Simulation summary

Task: estimate the HSE06-D3//r²SCAN+rVV10 result for Hf(NEtMe)4 adsorbed on dried amorphous SiO2, with strained, exposed Si and 1.4 free OH per nm² (coverage 0.69 per nm², intact) (remark: the same calculation in r2SCAN+rVV10 missed its lab check; one small patch, and a learned potential made the glass; the surface is metastable, as it has a lower form; at best metastable, as a reacted form is lower in r2SCAN+rVV10).
Answer: ΔE_ads (negative means binding) -1.93 eV

Q: What does r²SCAN give for a P_O center in InGaZnO4 [P2/m] (with its cations ordered, on the O site with 3 In + 1 Zn neighbours at a mean 2.12 Å, net spin 0 μB at charge +7 and 1 μB at charge +6, in a metastable form at charge +7) (remark: it has rearranged away from the named sites; one charge is never the lowest (negative U); an unsure charge correction; one vibration describes it poorly; one charge would lose its carrier to a band; from an extrapolated curve; such values missed their lab check)?
A: The Huang–Rhys factor on the q = +6 potential energy surface, starting from the q = +7 structure is 89.